DFT results

BaO3Sn2 [Pca21, #29], phosphorus atom occupying an oxygen lattice site (site 2 of 3), 1 in every 12 substituted
functional: DFT-HSE06
remark: doubtful: it includes the strain energy of another functional's geometry
substitution energy: 4.17 eV

AuGa3Ge2La3 [P31m, #157], zinc atom occupying a gold lattice site, 1 in every 6 substituted
functional: DFT-HSE06
remark: doubtful: it includes the strain energy of another functional's geometry
substitution energy: 0.57 eV

GeHfO4 [I41/a, #88], titanium atom occupying a hafnium lattice site, 1 in every 4 substituted
functional: r²SCAN+D3(BJ)-ATM
remark: doubtful: it includes the strain energy of another functional's geometry
substitution energy: 2.47 eV

Pt9SbSn2 [P4/mmm, #123], aluminum atom occupying a platinum lattice site (site 2 of 4), 1 in every 18 substituted
functional: DFT-PBEsol
substitution energy: -0.70 eV

Al2CuIr [Fm-3m, #225], zinc atom occupying an aluminum lattice site, 1 in every 16 substituted
functional: r²SCAN+SOC
substitution energy: 0.83 eV

Bi2SSb4Te8 [P1, #1], indium atom occupying a bismuth lattice site (next to 2 S and 4 Te), 1 in every 4 substituted
functional: OFR2
remark: doubtful: it includes the strain energy of another functional's geometry
substitution energy: -0.24 eV

NiSb3Ti5 [P63/mcm, #193], magnesium atom occupying a titanium lattice site (8-fold site), 1 in every 20 substituted
functional: DFT-PBEsol
substitution energy: 1.30 eV

Ca3Mg7Zn2 [R-3m], Au substituting for Zn, 1 in 8
functional: DFT-HSE06
remark: doubtful: it includes the strain energy of another functional's geometry
substitution energy: -1.13 eV

NbPdRh2 [P4/mmm, #123], gold atom occupying a palladium lattice site, 1 in every 8 substituted
functional: DFT-HSE06
remark: doubtful: it includes the strain energy of another functional's geometry
substitution energy: 0.55 eV

Ba2BiO6Ta [R-3, #148], carbon atom occupying an oxygen lattice site, 1 in every 18 substituted
functional: DFT-HSE06
substitution energy: 7.76 eV

B2GaP3 [Cm, #8], sulfur atom occupying a phosphorus lattice site (site 2 of 6), 1 in every 12 substituted
functional: DFT-HSE06
remark: doubtful: it includes the strain energy of another functional's geometry
substitution energy: 1.54 eV

TiAl3-type Pd3Ta, vanadium atom occupying a palladium lattice site (site 1 of 2), 1 in every 27 substituted
functional: r²SCAN+D3(BJ)
remark: doubtful: it includes the strain energy of another functional's geometry
substitution energy: 1.22 eV